Calculated properties

According to r²SCAN+rVV10, P4mm BaTiO<sub>3</sub> (110) (distorted by relaxation) on single-layer MoSe<sub>2</sub> (remark: this method missed its lab check) has a bulk ε<sub>∞</sub> of the film material along the surface normal of 5.81.

According to r²SCAN+rVV10, Pn-3m SiC<sub>2</sub>N<sub>4</sub> (100) (distorted by relaxation) on Pm-3m RuAl (100) (remark: this method missed its lab check) has a bulk ε<sub>∞</sub> of the film material along the surface normal of 2.49.

According to r²SCAN+rVV10, Pn-3m SiC<sub>2</sub>N<sub>4</sub> (111) (distorted by relaxation) on P6<sub>3</sub>/mmc Co (10-10) (remark: this method missed its lab check) has a bulk ε<sub>∞</sub> of the film material along the surface normal of 2.49.

According to r²SCAN+rVV10, P4mm BaTiO<sub>3</sub> (210) (distorted by relaxation) on P6<sub>3</sub>/mmc Ru (10-10) (remark: this method missed its lab check) has a bulk ε<sub>∞</sub> of the film material along the surface normal of 5.81.